At the r2SCAN level, the coherent (111) twin boundary in BP in #216 (twinned by rotation, polarity preserved) shows an expansion normal to the fault plane of 0.024 angstrom and an electron potential-energy step across the fault, towards the cation face of -0.046 eV.